[LDA] MgZnSi in #189: calculated energy gap = 0.00 eV
[HSE06] Na₂SiSeO₆ in #146, +2.25% biaxial strain in the (11-20) plane: V/N = 10.9 Å³ per atom